Calculated properties

compound; functional; specific interface energy γi [J/m²]
Zr3Si2 on Si(111), with segregated N; DFT (r2SCAN); -0.06
Li on β-Ga2O3(001); DFT (r2SCAN); -4.99
β-Ga2O3(001) covered by VP4; DFT (r2SCAN); 1.08
ZrGe2 on ZnTe(001); DFT (r2SCAN); 0.44
HfRh on 3C-SiC(001); DFT (r2SCAN); 0.75
BAs(001) covered by NbB; DFT (r2SCAN); 1.35
Si(110) covered by NiSi, with interfacial Zr; DFT (r2SCAN); 0.84
ZnS(001) covered by ScIr2; DFT (r2SCAN); -0.04
GaSb(110) covered by Tb; DFT (r2SCAN); -2.58
c-BN(110) covered by Cd; DFT (r2SCAN); 3.17
Si(111) covered by Er5Si3, with interfacial B; DFT (r2SCAN); 0.61
InP(110) covered by ScGa2; DFT (r2SCAN); 0.40
SiGe(110) covered by TiAl3; DFT (r2SCAN); 0.97
BeTe(001) covered by FeB4; DFT (r2SCAN); 1.91
Si(001) covered by YSi, with interfacial Au; DFT (r2SCAN); 0.66
α-Ga2O3(0001) covered by Mg2Cu; DFT (r2SCAN); -5.23
Ga2AsP(001) covered by ZrSi; DFT (r2SCAN); 0.66
AlN(000-1) covered by Pd; DFT (r2SCAN); 1.67
HfSi2 on c-BN(001); DFT (r2SCAN); 1.82
Ti5Si3 on AlSb(110); DFT (r2SCAN); 1.10
Zn on InGaAs2(001); DFT (r2SCAN); 0.54
CdSe(0001) covered by ZrRu2; DFT (r2SCAN); 0.20
CoSi2 on AlSb(001); DFT (r2SCAN); 1.55
ScSb on Si(001); DFT (r2SCAN); 0.95